crystal  system  functional  remark  result
vacuum-separated Hf$_{0.5}$Zr$_{0.5}$O$_2$ (110) slab containing 6 cation planes and constructed from the tetragonal structure (space group P42/nmc)  Miller indices referred to a 3.6 × 3.6 × 5.2 Å cell, alternating Hf and Zr planes, 1 H$_2$O adsorbed per 26 Å² cell on each surface  r2SCAN+rVV10  not checked against measurements; it may have no barrier to the lower form; only metastable  energy relative to the bulk monoclinic (P21/c) phase and free H2O at 0 K 343.9 meV per cation; energy above the lowest structure found for this film 130 meV per cation
isolated slab with 5 metal-atom layers built from bulk P21/c HfO$_2$ in the ($\bar{1}$11) orientation  H$_2$O coverage of 6 per 44 Å² on each side  r2SCAN on r2SCAN+rVV10 geometries  not checked against measurements  energy relative to the bulk monoclinic (P21/c) phase and free H2O at 0 K -243.1 meV per cation
vacuum-separated ZrO$_2$ (001) slab containing 6 cation planes and constructed from the tetragonal structure (space group P42/nmc)  Miller indices referred to a 3.6 × 3.6 × 5.2 Å cell, 4 H$_2$O adsorbed per 26 Å² surface cell on each side  PBEsol on r2SCAN+rVV10 geometries  not checked against measurements; it may have no barrier to the lower form; only metastable  energy relative to the bulk monoclinic (P21/c) phase and free H2O at 0 K -189.5 meV per cation